Computed values

Task: estimate the r2SCAN on HSE06 geometries result for the Si-Ti pair (Si_Hf–Ti_Hf) in hafnia in Pca21, No. 29 (charge -3, spin 3/2, about C1 symmetry, nucleus: Hf with 7 O at 2.09 to 2.19 Å, 3.91 Å from the atom with the most spin) (remark: hardly checked against measurements for such a metal; a state with opposed spins is lower; the ground state is unsure; the electron may be partly the host's own; the isotropic part lacks core polarization).
Answer: isotropic hyperfine coupling constant of ¹⁷⁷Hf 3.63 MHz and dipolar ¹⁷⁷Hf hyperfine coupling constant T (A∥ = a_iso + 2T) 0.18 MHz